Computed values

We ran DFT (PBE) on ordered ZnSe0.5Te0.5 (space group No. 156) (+1.5% biaxial strain parallel to (11-20), zero out-of-plane strain) and found that its strain-induced change in total energy is 3.751 meV atom⁻¹ and its ⟨σ∥⟩ (tension positive) is 1.611 GPa.
We ran DFT (PBEsol) on SrHF (space group F-43m) and found that its static relative permittivity is 8.
We ran DFT (PBE) on GeSi5 (space group P3m1) (+2% uniaxial strain along [0001]) and found that its volume is 21 Å³/atom.
When L12 Zn3Mn is calculated with DFT (PBE) (remark: not the ground state), the second-order elastic constant C12 is 65.75 GPa, the second-order elastic constant C44 is 67.33 GPa, the largest atomic spin magnetic moment is 2.879 Bohr magnetons, the Poisson's ratio from the Hill-averaged bulk and shear moduli is 0.265, the polycrystalline P-wave velocity is 4.405 km s⁻¹ and the transverse acoustic velocity vT in polycrystalline form is 2.491 km s⁻¹. In the lab, Zn3Mn (α) shows an ordered moment of 2.5 μB (for Mn, neutron diffraction).